Computed values

SrW2O7 in P21/c, temperature: 300; Boltzmann equation in PET-MAD, on a structure that the potential relaxed and DFT didn't; average lattice thermal conductivity at 300 K from the Boltzmann transport equation with a machine-learned potential 0.95 W/m-K; average fractional linewidth Γ/ω at T = 300 K from the phonon BTE with an ML potential 4.66 %; relative coherence contribution to the lattice thermal conductivity at 300 K (BTE, machine-learned potential) 48.08 %
HfVO₄ in Pca2₁, #29, temperature: 300; Boltzmann equation in PET-OMat, on a structure that the potential relaxed and DFT didn't; average lattice thermal conductivity at 300 K from the Boltzmann transport equation with a machine-learned potential 3.20 W/m-K; MLIP-BTE lattice thermal conductivity κL in the best-conducting direction at 300 K 3.98 W/m-K; lattice thermal conductivity along the least conductive direction at 300 K (BTE, machine-learned potential) 2.79 W/m-K; κL,max/κL,min at 300 K (MLIP, BTE) 1.43; κL,avg (300 K, isotopically pure, BTE, MLIP) 3.20 W/m-K; average fractional linewidth Γ/ω at T = 300 K from the phonon BTE with an ML potential 2.10 %
Na₆Cd₉TiSn₂O₁₈ in C2, #5, temperature: 300; Boltzmann equation in PET-MAD, on a structure that the potential relaxed and DFT didn't; average lattice thermal conductivity at 300 K from the Boltzmann transport equation with a machine-learned potential 1.85 W/m-K; MLIP-BTE lattice thermal conductivity κL in the best-conducting direction at 300 K 2.20 W/m-K; lattice thermal conductivity along the least conductive direction at 300 K (BTE, machine-learned potential) 1.30 W/m-K; κL,max/κL,min at 300 K (MLIP, BTE) 1.69; κL,avg (300 K, isotopically pure, BTE, MLIP) 1.86 W/m-K; average fractional linewidth Γ/ω at T = 300 K from the phonon BTE with an ML potential 3.84 %
Cd₂AsI in I4̄2d, #122, temperature: 300; Boltzmann equation in PET-OMAD, on a structure that the potential relaxed and DFT didn't; average lattice thermal conductivity at 300 K from the Boltzmann transport equation with a machine-learned potential 0.75 W/m-K; MLIP-BTE lattice thermal conductivity κL in the best-conducting direction at 300 K 0.76 W/m-K; lattice thermal conductivity along the least conductive direction at 300 K (BTE, machine-learned potential) 0.71 W/m-K; κL,max/κL,min at 300 K (MLIP, BTE) 1.07; κL,avg (300 K, isotopically pure, BTE, MLIP) 0.75 W/m-K; average fractional linewidth Γ/ω at T = 300 K from the phonon BTE with an ML potential 6.97 %
Mg₃VO₄ in R3̄m, #166, temperature: 300; Boltzmann equation in PET-OMat, on a structure that the potential relaxed and DFT didn't; average lattice thermal conductivity at 300 K from the Boltzmann transport equation with a machine-learned potential 18.55 W/m-K; MLIP-BTE lattice thermal conductivity κL in the best-conducting direction at 300 K 20.93 W/m-K; lattice thermal conductivity along the least conductive direction at 300 K (BTE, machine-learned potential) 13.79 W/m-K; κL,max/κL,min at 300 K (MLIP, BTE) 1.52; κL,avg (300 K, isotopically pure, BTE, MLIP) 19.52 W/m-K; average fractional linewidth Γ/ω at T = 300 K from the phonon BTE with an ML potential 1.05 %
silver antimonate in F4̄3m, #216, temperature: 300; Boltzmann equation in PET-MAD, on a structure that the potential relaxed and DFT didn't; average lattice thermal conductivity at 300 K from the Boltzmann transport equation with a machine-learned potential 1.70 W/m-K; MLIP-BTE lattice thermal conductivity κL in the best-conducting direction at 300 K 1.70 W/m-K; lattice thermal conductivity along the least conductive direction at 300 K (BTE, machine-learned potential) 1.70 W/m-K; κL,max/κL,min at 300 K (MLIP, BTE) 1.00; κL,avg (300 K, isotopically pure, BTE, MLIP) 1.71 W/m-K; average fractional linewidth Γ/ω at T = 300 K from the phonon BTE with an ML potential 5.21 %
BeAlSiO₃N in P2₁/m, #11, temperature: 300, grain: 20; Boltzmann equation in PET-MAD, on a structure that the potential relaxed and DFT didn't; average lattice thermal conductivity at 300 K from the Boltzmann transport equation with a machine-learned potential 77.77 W/m-K; MLIP-BTE lattice thermal conductivity κL in the best-conducting direction at 300 K 123.44 W/m-K; lattice thermal conductivity along the least conductive direction at 300 K (BTE, machine-learned potential) 52.69 W/m-K; κL,max/κL,min at 300 K (MLIP, BTE) 2.34; κL,avg (300 K, isotopically pure, BTE, MLIP) 78.46 W/m-K; average fractional linewidth Γ/ω at T = 300 K from the phonon BTE with an ML potential 0.40 %
GaIrTeO6 in P42nm, temperature: 300; Boltzmann equation in PET-MAD, on a structure that the potential relaxed and DFT didn't; average lattice thermal conductivity at 300 K from the Boltzmann transport equation with a machine-learned potential 16.22 W/m-K; MLIP-BTE lattice thermal conductivity κL in the best-conducting direction at 300 K 17.93 W/m-K; lattice thermal conductivity along the least conductive direction at 300 K (BTE, machine-learned potential) 15.36 W/m-K; κL,max/κL,min at 300 K (MLIP, BTE) 1.17; κL,avg (300 K, isotopically pure, BTE, MLIP) 16.38 W/m-K; average fractional linewidth Γ/ω at T = 300 K from the phonon BTE with an ML potential 1.24 %
Mg₂BN₂Cl in R3̄m, #166, temperature: 300; Boltzmann equation in PET-MAD, on a structure that the potential relaxed and DFT didn't; average lattice thermal conductivity at 300 K from the Boltzmann transport equation with a machine-learned potential 10.88 W/m-K; MLIP-BTE lattice thermal conductivity κL in the best-conducting direction at 300 K 12.73 W/m-K; lattice thermal conductivity along the least conductive direction at 300 K (BTE, machine-learned potential) 7.17 W/m-K; κL,max/κL,min at 300 K (MLIP, BTE) 1.77; κL,avg (300 K, isotopically pure, BTE, MLIP) 11.49 W/m-K; average fractional linewidth Γ/ω at T = 300 K from the phonon BTE with an ML potential 1.35 %
Mg₂Zr₄Pt₄Sn₅ in R3m, #160, temperature: 300; Boltzmann equation in PET-MAD, on a structure that the potential relaxed and DFT didn't (remark: without scattering by electrons); average lattice thermal conductivity at 300 K from the Boltzmann transport equation with a machine-learned potential 2.89 W/m-K; MLIP-BTE lattice thermal conductivity κL in the best-conducting direction at 300 K 3.27 W/m-K; lattice thermal conductivity along the least conductive direction at 300 K (BTE, machine-learned potential) 2.14 W/m-K; κL,max/κL,min at 300 K (MLIP, BTE) 1.53; κL,avg (300 K, isotopically pure, BTE, MLIP) 2.92 W/m-K; κL along a at 300 K (MLIP, BTE) 3.27 W/m-K
HfSnO₄ in Cmmm, #65, temperature: 300; Boltzmann equation in PET-MAD, on a structure that the potential relaxed and DFT didn't; average lattice thermal conductivity at 300 K from the Boltzmann transport equation with a machine-learned potential 31.83 W/m-K; MLIP-BTE lattice thermal conductivity κL in the best-conducting direction at 300 K 44.31 W/m-K; lattice thermal conductivity along the least conductive direction at 300 K (BTE, machine-learned potential) 24.61 W/m-K; κL,max/κL,min at 300 K (MLIP, BTE) 1.80; κL,avg (300 K, isotopically pure, BTE, MLIP) 32.46 W/m-K; average fractional linewidth Γ/ω at T = 300 K from the phonon BTE with an ML potential 1.04 %
GaGe₂SbTe₆ in R3, #146, temperature: 300; Boltzmann equation in PET-MAD, on a structure that the potential relaxed and DFT didn't; average lattice thermal conductivity at 300 K from the Boltzmann transport equation with a machine-learned potential 1.03 W/m-K; MLIP-BTE lattice thermal conductivity κL in the best-conducting direction at 300 K 1.23 W/m-K; lattice thermal conductivity along the least conductive direction at 300 K (BTE, machine-learned potential) 0.64 W/m-K; κL,max/κL,min at 300 K (MLIP, BTE) 1.92; κL,avg (300 K, isotopically pure, BTE, MLIP) 1.04 W/m-K; average fractional linewidth Γ/ω at T = 300 K from the phonon BTE with an ML potential 5.90 %
CuPd4O5 in Cccm, temperature: 300; Boltzmann equation in PET-MAD, on a structure that the potential relaxed and DFT didn't; average lattice thermal conductivity at 300 K from the Boltzmann transport equation with a machine-learned potential 35.83 W/m-K; MLIP-BTE lattice thermal conductivity κL in the best-conducting direction at 300 K 40.05 W/m-K; lattice thermal conductivity along the least conductive direction at 300 K (BTE, machine-learned potential) 28.89 W/m-K; κL,max/κL,min at 300 K (MLIP, BTE) 1.39; κL,avg (300 K, isotopically pure, BTE, MLIP) 38.16 W/m-K; average fractional linewidth Γ/ω at T = 300 K from the phonon BTE with an ML potential 0.63 %
GeSi3As2 in C2/m, temperature: 300; Boltzmann equation in PET-MAD, on a structure that the potential relaxed and DFT didn't; average lattice thermal conductivity at 300 K from the Boltzmann transport equation with a machine-learned potential 24.44 W/m-K; MLIP-BTE lattice thermal conductivity κL in the best-conducting direction at 300 K 42.20 W/m-K; lattice thermal conductivity along the least conductive direction at 300 K (BTE, machine-learned potential) 9.69 W/m-K; κL,max/κL,min at 300 K (MLIP, BTE) 4.35; κL,avg (300 K, isotopically pure, BTE, MLIP) 25.15 W/m-K; average fractional linewidth Γ/ω at T = 300 K from the phonon BTE with an ML potential 0.50 %
Be₃TeSe₂ in I4̄m2, #119, temperature: 300, grain: 20; Boltzmann equation in PET-MAD, on a structure that the potential relaxed and DFT didn't; average lattice thermal conductivity at 300 K from the Boltzmann transport equation with a machine-learned potential 47.69 W/m-K; MLIP-BTE lattice thermal conductivity κL in the best-conducting direction at 300 K 55.21 W/m-K; lattice thermal conductivity along the least conductive direction at 300 K (BTE, machine-learned potential) 32.65 W/m-K; κL,max/κL,min at 300 K (MLIP, BTE) 1.69; κL,avg (300 K, isotopically pure, BTE, MLIP) 73.93 W/m-K; average fractional linewidth Γ/ω at T = 300 K from the phonon BTE with an ML potential 0.31 %
CsNiO₂ in C2/m, #12, temperature: 300; Boltzmann equation in PET-OMat, on a structure that the potential relaxed and DFT didn't (remark: without scattering by spins); average lattice thermal conductivity at 300 K from the Boltzmann transport equation with a machine-learned potential 2.77 W/m-K; MLIP-BTE lattice thermal conductivity κL in the best-conducting direction at 300 K 6.96 W/m-K; lattice thermal conductivity along the least conductive direction at 300 K (BTE, machine-learned potential) 0.60 W/m-K; κL,max/κL,min at 300 K (MLIP, BTE) 11.62; κL,avg (300 K, isotopically pure, BTE, MLIP) 3.01 W/m-K; κL along a at 300 K (MLIP, BTE) 0.77 W/m-K